We ran DFT-r2SCAN on HgBaSi (P6_3/mmc) and found that its V/N is 30 Å³/atom.

We ran GFN1-xTB (tight binding) on Al2GaPAs2 (Imm2) (-1% biaxial strain parallel to (100)) and found that its V/N is 22 Å³/atom.

When Sc3ZnAsTe4 (P1) is calculated with DFT-r2SCAN, the V/N is 34 Å³/atom.

We ran DFT-PBEsol on CuGaSi2O6 (R3) (+1% biaxial strain in the (0001) plane) and found that its V/N is 9 Å³/atom.

When SnZnMgO4 (Cm) is calculated with DFT-PBEsol (remark: doubtful: two programs disagree under PBEsol), the V/N is 13 Å³/atom.

We ran PET-OMat-S (machine-learned potential) on KRbCd2Ir2Cl12 (C2) (+2% uniaxial strain along [100]) and found that its V/N is 30 Å³/atom.

We ran DFT-r2SCAN on WLaMg2O6 (R3) and found that its V/N is 12 Å³/atom.

When NaAgBaMnV2O8 (P3m1) is calculated with PET-OMat-S (machine-learned potential), the V/N is 15 Å³/atom.

We ran DFT-PBEsol on Rh2La2SiGeN2 (Imma) and found that its V/N is 17 Å³/atom.

We ran TM on Ga2NbTiAs2 (P4mm) and found that its V/N is 17 Å³/atom.

When Fe13Ge3 (Pm-3m) (-0.75% biaxial strain parallel to (001)) is calculated with DFT-r2SCAN (remark: doubtful), the V/N is 12 Å³/atom.

When In3PBi2 (P4/mmm) is calculated with MACE-MPA-0 (machine-learned potential) (remark: doubtful: it relaxed to a cell whose proportions differ from the given one's by over 8%), the V/N is 27 Å³/atom.

We ran DFT-r2SCAN on SnCuNiPd (Pmmm) and found that its V/N is 14 Å³/atom.

When NiPdYBaO5 (P4mm) is calculated with PET-OMat-S (machine-learned potential), the V/N is 14 Å³/atom.

When Pt6Ti2B (Fm-3m) is calculated with DFT-r2SCAN, the V/N is 15 Å³/atom.

We ran DFT (LDA) on FeSi (Pm-3m) (+1% biaxial strain parallel to (111)) and found that its V/N is 10 Å³/atom.

We ran TM on TaRuPb2O6 (P4/mmm) (pressurized to 15 GPa) and found that its V/N is 12 Å³/atom.

We ran DFT-HSE06 on In4Al3Sb7 (R3m) (R3m order with 43% unlike pairs) and found that its V/N is 33 Å³/atom.

When InNiY (Pnma) is calculated with DFT-r2SCAN, the V/N is 20 Å³/atom.

We ran DFT-PBEsol on Al6Pd2Ni2Ca (Amm2) and found that its V/N is 16 Å³/atom.

We ran DFT-PBEsol on Co2RuSi4 (R-3m) and found that its V/N is 13 Å³/atom.

When InFeRuNb (F-43m) (+1.5% biaxial strain parallel to (001)) is calculated with DFT-HSE06, the V/N is 15 Å³/atom.

When ordered PbS0.5Te0.5 (P-1) is calculated with DFT-r2SCAN, the V/N is 31 Å³/atom.

We ran DFT-PBEsol on CuRhF6 (R-3) and found that its V/N is 12 Å³/atom.